Computed values

Within r2SCAN, a gamma-P3N5(1 0 0) slab (Imm2) (film thickness 3.9 Å) is found to have a CBM depth below vacuum of 4.99 eV.
a rock-salt BaSe(1 1 0) slab (Fm-3m) (film thickness 4.7 Å) was studied in PBE, where its CBM depth below vacuum equals 1.81 eV. In the lab, BaSe (cubic, Fm-3m) shows an electron affinity of 0.95 eV (298 K).